DFT results

[r2SCAN+rVV10] F-terminated wurtzite ZnO(10-10) with 11.9 F/nm², ligand transfer F* + PCl3 → Cl* + PFCl2, which hands Cl to a top Zn atom (originally bonded to 4 F and 1 O), 1.34 nm² cell (remark: this method missed its lab check on barriers; a higher saddle may lie on the way; the barrier may be largely the molecule's release from another site; the surface is metastable, as it has a lower form): activation barrier (from the adsorbed state) = 0.52 eV, transition-state energy (relative to the separated reactants) = -0.16 eV, reverse barrier (from the adsorbed products) = 0.68 eV
[r2SCAN+rVV10] RuO2(110) clean surface, reaction ZnEt2 → ZnEt* + Et* (dissociative adsorption), 1.18 nm² cell (remark: this method missed its lab check on barriers; a lower path may exist; r2SCAN+rVV10's magnetism here may be an artefact): activation barrier (from the adsorbed state) = 0.11 eV, transition-state energy (relative to the separated reactants) = -1.58 eV, reverse barrier = 0.92 eV, overall barrier (largest rise from any state to a later one) = 0.11 eV
[r2SCAN+rVV10] β-Si3N4(0001) with respective NH2 and NH surface densities of 6.0 and 6.0 nm⁻², reaction N-GaMe2* + NH3 + NH3 → N-GaMe(NH2)* + CH4 + NH3 (co-reactant's ligand exchange; following N-H* + GaMe3 → N-GaMe2* + CH4; the grafted Ga is bonded to one N and one NH2 of the surface), 1.50 nm² cell (remark: this method missed its lab check on barriers): activation barrier (from the adsorbed state) = 1.72 eV, transition-state energy (relative to the separated reactants) = 0.85 eV, reverse barrier (from the adsorbed products) = 1.76 eV
[HSE06-D3(BJ)//r2SCAN+rVV10] α-cristobalite SiO2 cut along the (101) plane and hydroxylated to 4.9 Q³ Si–OH groups per nm², etch step (*O)SnF3 + HF(g) → *OH + SnF4(g) (HF breaking the last Sn-O back bond; once the site has reacted with 2 HF; Sn in place of the reacting Si atom; the site also has a dative bond to *OH), 1.63 nm² cell (remark: r2SCAN+rVV10 missed its lab check on barriers): activation barrier (from the adsorbed state) = 0.98 eV, transition-state energy (relative to the separated reactants) = 0.34 eV, reverse barrier (from the adsorbed products) = 0.35 eV, overall barrier (largest rise from any state to a later one, desorption included) = 1.68 eV
[r2SCAN+rVV10] clean GaN(10-10) with its in-plane lattice constants changed by −1.5%, reaction NH3(g) → NH2* + H* (dissociative adsorption; NH2 goes to the Ga atom and H to the N atom) at two bonded surface atoms (bare Ga and bare N), 1.28 nm² cell (remark: this method missed its lab check on barriers): activation barrier (from the adsorbed state) = 0.89 eV, transition-state energy (relative to the separated reactants) = -0.82 eV
[RPBE//r2SCAN+rVV10] Ru(10-10) with 9.8 F/nm² on the terrace, etch step *RuO2 + *F → RuO2F(g) (the Ru is an adatom, and takes F from the terrace), 0.92 nm² cell (remark: not checked against measurements; its electronic state is in doubt; r2SCAN+rVV10's magnetism here may be an artefact): activation barrier = 0.04 eV, reverse barrier (from the adsorbed products) = 0.05 eV
[rev-vdW-DF2//r2SCAN+rVV10] Si(110), with one F on each top Si atom, etch step (*Si)SiF3 + Cl(g) → *Si• + SiClF3(g) (Cl• breaking the last Si-Si back bond; once the site has reacted with 2 F2), 1.25 nm² cell (remark: r2SCAN+rVV10 missed its lab check on barriers; a barrierless path may exist; semilocal DFT tends to lower or remove radicals' barriers): activation barrier (from the adsorbed state) = 0.13 eV, reverse barrier (from the adsorbed products) = 3.58 eV, overall barrier (largest rise from any state to a later one, desorption included) = 0.22 eV
[RPBE//r2SCAN+rVV10] otherwise H-covered 3C-SiC(001)-2×1, reaction SiH3* + H* → SiH2* + H2(g) (elimination from an adsorbed fragment; the group's H leaves with the other site's H) at the two atoms of one dimer (Si-SiH3 and Si-H), 1.52 nm² cell (remark: not checked against measurements): activation barrier = 2.69 eV